DFT results

formula  symmetry  system  functional  remark  result
surface reaction TiNBr₂(ads) + H(ads) → TiNBr(ads) + HBr(ads) on N/Ti-terminated TiN(100)  -  -  rev-vdW-DF2  this method missed its lab check; freeing the products takes more than this barrier; only an estimate, as no saddle converged; a reactant or product has no intact minimum  barrier height from the separately adsorbed reactants 2.16 eV
polar dissociation of an isolated TeCl₄ molecule to TeCl₃⁺ and Cl⁻ by electron impact  -  -  ωB97M-V//ωB97X-D3(BJ)  not checked against measurements  Eth (thermochemical, 0 K) 6.66 eV
α-N₄Si₃  -  Oᵢ center  r2SCAN with HSE06 band edges  a lower state may be missing  0–0 transition energy for electron capture starting from charge state 0 3.43 eV; Franck–Condon relaxation energy on electron trapping by the 0 charge state 3.78 eV
amorphous InGaZnO₄ surface with an OH density of 6.9 nm⁻²  -  reaction O-AlMeCl* + H2O → O-AlCl(OH)* + CH4 (co-reactant's ligand exchange; following O-H* + AlMe2Cl → O-AlMeCl* + CH4; the grafted Al is bonded to one O and one OH of the surface), slab model with a 1.16 nm² lateral cell  ωB97M-V//r2SCAN+rVV10  not checked against measurements; one patch of a glass that a learned potential made; other bonds change too  energy of the separated products relative to the separated reactants -1.45 eV; reaction energy from separated reactants to adsorbed products, before desorption -1.73 eV; E_des of the gaseous product 0.28 eV
methylated amorphous SiO2 (a model of SiOCH), with 2.8 Si-CH3 and 1.4 OH per nm²  -  reaction [C2H3O2]* + HfCl4 → Cl* + [C2H3O2]HfCl3 at a full inhibitor layer of acetic acid (bound by AcOH + OH* → C2H3O2* + H2O; 0.7 per nm²), 1.45 nm² cell, gas at 10 Pa  transition-state theory on ωB97M-V//r2SCAN+rVV10  not checked against measurements; one patch of a glass that a learned potential made; the slab may have a lower form; with estimated vibrations  lg(k/s⁻¹) for the reaction starting from the adsorbed state, 250 °C -1.2
hydroxylated monoclinic HfO2(-111), with 2.3 terminal OH and 2.3 bridging OH per nm²  -  reaction O-H* + O-Hf(C5H5)(NMe2)2* → (O)2Hf(C5H5)(NMe2)* + HNMe2 (later ligand exchange; following O-H* + HfCp(NMe2)3 → O-Hf(C5H5)(NMe2)2* + HNMe2; the grafted Hf is bonded to two O of the surface), 1.31 nm² cell  r2SCAN+rVV10  this method missed its lab check on barriers; a higher saddle may lie on the way  energy barrier 0.90 eV; Ea,rev (from adsorbed products) 0.55 eV; energetic span of the reaction path, desorption included (largest rise from any state to a later one) 0.96 eV
gas-phase dissociation Ga(CH2Ph)Cl2 → Ga(CH2Ph)Cl + Cl  -  -  B2GP-PLYP-D3(BJ)//ωB97X-D3(BJ)  not checked against measurements  dissociation energy at 0 K 4.27 eV
interstitial Zn atom in organosilicate glass (SiCOH) with a single methyl group per Si  -  charge state +2, EF at midgap, averaged over the lowest-energy site of each cell  r2SCAN+rVV10 on r2SCAN geometries  not checked against measurements; the glass is a bond-switching model  solution energy relative to bulk Zn 3.63 eV; solution energy with a gas-phase Zn atom as reference 1.94 eV
isolated GaN(11-20) slab of 11 cation planes built from the P6_3mc wurtzite phase  -  zero adsorbate coverage  r2SCAN+rVV10  the same calculation in HSE06 missed its lab check; the k-mesh can miss a band edge  average bulk-referenced IP of the two surfaces 6.09 eV
zinc-blende Si₀.₅Ge₀.₅  -  Pt_Si center, ordered compound, not a random alloy, M_tot(q = -1) = 1 μB, M_tot(q = -2) = 0 μB  HSE06  the same atoms are lower as another defect; the spin is unsure  ΔQ (-1/-2) 3.38 amu^½ Å; max. atomic displacement, -1/-2 0.17 Å
reaction Ru(PF₃)₄* → Ru(PF₃)₃* + PF₃* on Ru/Si-terminated CsCl-type RuSi(110)  -  -  rev-vdW-DF2  the saddle has no imaginary mode on a rigid slab  Ru-P bond length in the transition state (breaking bond) 2.57 Å; transition-state net Bader charge of the adsorbate -0.54 e; ZPVE correction to the forward barrier height 0.00 eV
α-Al₂O₃ (0001) (hydroxylated, bridging OH: 15.3 nm⁻²)  -  surface O atom (bonded to H and 2 Al, and to O of the adsorbate; donating 2 H bonds to O; level with the adsorbate-free surface's top heavy atom) beside adsorbed atomic O, adsorption density 0.73 nm⁻²  PBEsol ΔSCF on r2SCAN+rVV10 geometries  -  O 1s core-level binding energy (CLBE, from the surface's pre-adsorption vacuum level, aligned to one measured peak) 538.11 eV; binding energy offset of the oxygen 1s photoemission peak from the substrate's own peak 3.77 eV
Si  Fd-3m  interstitial Cu at the Lomer edge dislocation, Burgers vector 1/2⟨110⟩, line along ⟨110⟩, glide plane (001), core structure: 5/7 ring, one defect per 15.4 Å of line  HSE06 on r2SCAN geometries  the same calculation in r2SCAN missed its lab check; the crystal between the cell's cores is strongly sheared  defect–dislocation interaction energy, attraction counted as positive, Fermi energy 0.23 eV above the valence band edge 0.22 eV; defect–dislocation interaction energy, attraction counted as positive, Fermi energy 0.93 eV above the valence band edge 0.48 eV
interstitial La atom in organosilicate glass (SiCOH) with a single methyl group per Si  -  charge state 0, averaged over the lowest-energy site in each cell  r2SCAN  not checked against measurements; the glass is a bond-switching model  solution energy relative to bulk La 1.10 eV; solution energy with a gas-phase La atom as reference -2.83 eV
rock-salt CV  -  -  optB88-vdW//rev-vdW-DF2  not checked against measurements  heat of formation at 298 K from harmonic phonons -0.527 eV/atom
Si3Ge (P-4m2) with Al on 3.12% of the Ge sites (3.8×10²⁰ cm⁻³)  -  ordered alloy, periodic array of neutral dopants, at the undoped r2SCAN lattice, no spin-orbit coupling  LAK on r2SCAN geometries  not checked against measurements  ΔE_VBM (doped minus undoped, host cores aligned) 0.073 eV; Bloch spectral weight of the VB edge 94 %; fraction of the valence band edge state on aluminum 2.2 %; CBM energy of the doped crystal relative to the pristine CBM, after alignment at the host cores 0.036 eV; band-unfolding weight of the CBM state 98 %; Al contribution to the conduction band minimum 0.4 %